Compound; Symmetry; Case; Method; K0 [GPa]; expt.
GeSn5N8; I-4; -; PET-OMat-S (machine-learned potential); 91; -
barium aluminum niobate (Ba2AlNbO6); P4/mmm; -; MACE-MPA-0 (machine-learned potential); 144; -
CaSrO2; R-3m; at 4 GPa; rigid-ion Morse (force field); 116; -
Pt2Co4RhPd; P2/m; -; MACE-MPA-0 (machine-learned potential); 214; -
HfSiC2; P3m1; -; PET-OMat-S (machine-learned potential); 162; -
BaCa2Sb2; P-3m1; on the lattice of BaCa2Bi2; PET-OMat-S (machine-learned potential); 24; -
Al3Sc2Y3N8; Cm; -; PET-OMAD-S (machine-learned potential); 184; -
MoSSe; P6_3mc; -; optB88-vdW; 53; -
sodium yttrium fluoride (NaYF4); R-3m; -; PBEsol; 55; -
4H-germanium; P6_3/mmc; -; GFN1-xTB (tight binding); 70; Ge (diamond, Fd-3m): bulk modulus 75 GPa (single crystal, adiabatic)
Mo3VN4; P-3m1; -; MACE-MPA-0 (machine-learned potential); 406; -
copper (Cu); Fm-3m; -; r2SCAN; 164; bulk modulus 137.8 GPa
Ta2Nb2CN3; P4/mmm; -; PET-OMat-S (machine-learned potential); 297; -
CoFeLa2O6; P-1; -; MACE-MPA-0 (machine-learned potential); 131; -
wurtzite indium antimonide; -; started as wurtzite; PBE; 37; InSb (zincblende, F-43m): bulk modulus 47.4 GPa
Fe8WHf3; P3m1; -; PET-OMat-S (machine-learned potential); 123; -
Al5Ni; R-3c; -; MACE-MPA-0 (machine-learned potential); 96; -
bct silicon; I4/mmm; -; PW91; 81; Si (diamond, Fd-3m): bulk modulus 98 GPa
Ba4PbZr5O15; P4/mmm; -; MACE-MPA-0 (machine-learned potential); 152; -
lithium indium oxide (LiInO2); P4/nmm; -; SevenNet-0+D3(BJ) (machine-learned potential); 107; -
Hg3Mg5S4Se4; R3m; -; PET-OMat-S (machine-learned potential); 47; -
GaAl2BNSb3; Amm2; -; SevenNet-0 (machine-learned potential); 54; -
GaScN2; P4/mmm; -; PBEsol; 209; -
Sn5Si3; P3m1; -; GFN1-xTB (tight binding); 64; -
VTiBa2O6; P4/mmm; -; SevenNet-l3i5 (machine-learned potential); 153; -
BaIrO3; Pm-3m; -; PBE; 161; -
In2B3P5; Imm2; -; PET-OMAD-S (machine-learned potential); 110; -
MoNi; P4/mmm; -; PBE; 236; -
Sn2CdSSe2; P3m1; -; r²SCAN+rVV10; 60; -
InSbSe2Te; R3m; -; LDA; 43; -
Cd2BaSb2; P-3m1; -; PET-OMAD-S (machine-learned potential); 40; -
nickel oxide (NiO); R-3m; -; PBEsol; 224; bulk modulus 173.3 GPa (trigonal, single crystal, 296 K, adiabatic, Hill average, ultrasonic pulse)